Simulation summary

| crystal | symmetry | theory | result |
|---|---|---|---|
| Y5AuAl4 | P4/mmm | r²SCAN | σ_abs/V for a small spherical nanoparticle in water at λ = 400–700 nm 14 μm²/μm³; σ_abs/V for a small spherical nanoparticle in water at λ = 700–1350 nm 4.0 μm²/μm³ |
| Rb2AgInF6 | Fm-3m | r²SCAN | average Rb Bader charge 0.92 e; average Ag Bader charge 0.81 e; average In Bader charge 2.16 e; average F Bader charge -0.80 e |
| VCr2 | I4/mmm | r²SCAN | log-log slope of magnetic moment versus volume 3.18; modulus of hydrostatic compression 114 GPa |
| half-Heusler NbRhSn | - | r2SCAN shifted to the HSE06 gap | absorption coefficient at 589 nm from direct transitions 20 per μm; η_max of an ideal 0.5 μm thick solar cell (direct transitions only) 25.1 % |
| Ag2Ga5Al4 | C2/m | r²SCAN | reflectivity for light of wavelength 450 nm 87 %; reflectivity for light of wavelength 550 nm 87 %; reflectivity for light of wavelength 633 nm 87 %; reflectivity for light of wavelength 650 nm 87 % |
| low-temperature phase MnBi | P63/mmc | r²SCAN | absorptive part of the interband relative permittivity at 0.5 eV 55; absorptive part of the interband relative permittivity at 0.75 eV 31; absorptive part of the interband relative permittivity at 1 eV 18; absorptive part of the interband relative permittivity at 1.25 eV 15; absorptive part of the interband relative permittivity at 1.5 eV 15; absorptive part of the interband relative permittivity at 2 eV 14 |
| Sr2PaP3 | C2/m | r2SCAN+rVV10 | Pa 6d orbital occupancy per atom 3.0; Pa 5f orbital occupancy per atom 1.6; centroid of the occupied Pa 5f PDOS (E_VBM = 0) -0.50 eV; P 3p orbital occupancy per atom 4.2; centroid of the occupied P 3p PDOS (E_VBM = 0) -1.09 eV |
| Ba2HfTiS6 | Fm-3m | r²SCAN | conduction-band density-of-states effective mass 1.4 m_0; 300 K effective density of conduction-band states N_C 4.3e+19 cm^-3; CB1–CB2 separation 0.00 eV; effective mass of holes 0.89 m_0; hole DOS mass m_dh 2.6 m_0; valence band effective density of states N_v at 300 K 1.1e+20 cm^-3 |